{"formula": "ZnPbBr2I2", "sg": "C2/m, no. 12", "xc": "r2SCAN+D3(BJ)", "average electron effective mass [m0]": 0.72}
{"formula": "Zr2NTe", "sg": "P6_3/mmc, no. 194", "xc": "PET-MAD-S 1.6 (machine-learned potential)", "minimum optical phonon frequency ω_min at the Γ point (imaginary modes negative) [cm^-1]": 84.61}